DFT results

Cl/1T-HfS₂ monolayer (single adatom)
functional: r2SCAN+rVV10
nearest-neighbour distance to S at the preferred adsorption site: 2.33 Å
adatom height at the lowest-energy site, relative to the outermost atom of the clean surface: 2.26 Å
Bader charge in the ground-state adsorption site: -0.28 e
adatom spin moment magnitude (Hirshfeld) at the preferred adsorption site: 0.43 μB

a single Re adatom on monolayer MoS2
functional: r2SCAN+rVV10
remark: the adatom is metastable, as it's lower once it enters or rearranges the surface
nearest-neighbour distance to S at the preferred adsorption site: 2.26 Å
adatom height at the lowest-energy site, relative to the outermost atom of the clean surface: -0.08 Å
adatom spin moment magnitude (Hirshfeld) at the preferred adsorption site: 0.31 μB